{"compound": "InGeSbI6", "space_group": "No. 149", "method": "r2SCAN", "remark": "without LO-TO splitting", "highest zone-center phonon frequency [cm⁻¹]": 149}
{"compound": "LaPdAuZn", "space_group": "No. 160", "system": "constrained to the LaPdCuZn lattice", "method": "r2SCAN", "remark": "without LO-TO splitting", "highest zone-center phonon frequency [cm⁻¹]": 206}
{"compound": "Sn2PtS4Se2", "space_group": "No. 156", "system": "constrained to the Ti2PtS4Se2 lattice", "method": "r²SCAN+D3(BJ)", "remark": "without LO-TO splitting", "highest zone-center phonon frequency [cm⁻¹]": 389}
{"compound": "ordered Ti2In0.5Al0.5C", "space_group": "No. 187", "method": "PBEsol", "remark": "without LO-TO splitting", "highest zone-center phonon frequency [cm⁻¹]": 658}
{"compound": "Cd2OS", "space_group": "No. 156", "system": "1 GPa", "method": "PET-MAD-S 1.6 (machine-learned potential)", "remark": "without LO-TO splitting", "highest zone-center phonon frequency [cm⁻¹]": 427}
{"compound": "K2Na2STe", "space_group": "P4mm", "method": "PBEsol", "remark": "without LO-TO splitting", "highest zone-center phonon frequency [cm⁻¹]": 211}
{"compound": "ordered Hf0.5Ti0.5Ag", "space_group": "No. 99", "method": "PBEsol", "remark": "without LO-TO splitting", "highest zone-center phonon frequency [cm⁻¹]": 250}
{"compound": "MgLaAg2Hg2", "space_group": "No. 164", "method": "HSE06", "remark": "without LO-TO splitting", "highest zone-center phonon frequency [cm⁻¹]": 185}
{"compound": "MoPd4", "space_group": "No. 166", "system": "under biaxial strain of +1.5% in the (0001) plane", "method": "r2SCAN", "remark": "without LO-TO splitting", "highest zone-center phonon frequency [cm⁻¹]": 240}
{"compound": "Ti4N5", "space_group": "No. 87", "method": "MACE-MPA-0 (machine-learned potential)", "remark": "without LO-TO splitting", "highest zone-center phonon frequency [cm⁻¹]": 590}
{"compound": "InGa3Te2Se2", "space_group": "R3m", "system": "+0.5% biaxial strain in the (0001) plane", "method": "rVV10", "remark": "without LO-TO splitting", "highest zone-center phonon frequency [cm⁻¹]": 263}
{"compound": "ordered Sb1.5P1.5AsAl", "space_group": "No. 44", "method": "r2SCAN", "remark": "without LO-TO splitting", "highest zone-center phonon frequency [cm⁻¹]": 422}